First-principles data

formula; symmetry; case; theory; remark; m_h* (harmonic average over directions) [m_0]
SrZrBiSbO8; Cm; -; vdW-DF3-opt1; -; 2.664
C12H4Cl4S4; P21/c; at 1 GPa; rVV10; doubtful; 5.024